DFT results

According to hybrid DFT (HSE06), LaMgOsO6 (space group P312) has a computed Eg (direct) of 0.74 eV. At the hybrid DFT (HSE06) level, trigonal K3YPu2O9 (space group P-3m1) shows a computed Eg (direct) of 2.83 eV. According to hybrid DFT (HSE06), monoclinic Ho2CuB4O10 (space group P21/c) (remark: 4f levels left out) has a computed Eg (direct) of 3.93 eV. According to hybrid DFT (HSE06), triclinic C17H11Cl2N3Zn (space group P-1) has a computed Eg (direct) of 2.30 eV and a computed band gap in the presence of spin-orbit coupling of 2.29 eV. According to hybrid DFT (HSE06), anti-Ruddlesden–Popper Ca4As2O (space group I4/mmm) has a computed Eg (direct) of 2.21 eV and a computed band gap in the presence of spin-orbit coupling of 1.87 eV. At the hybrid DFT (HSE06) level, monoclinic C17H17BrO5 (space group P21) shows a computed Eg (direct) of 4.63 eV and a computed band gap in the presence of spin-orbit coupling of 4.63 eV. At the hybrid DFT (HSE06) level, Zr3Pd4Bi2Sb2 (space group I-42m) shows a computed Eg (direct) of 1.31 eV, a computed band gap in the presence of spin-orbit coupling of 0.58 eV and a computed direct band gap with SOC of 1.25 eV. At the hybrid DFT (HSE06) level, monoclinic Mg2MnTaO6 (space group P21/m) shows a computed Eg (direct) of 2.36 eV and a computed band gap in the presence of spin-orbit coupling of 2.35 eV.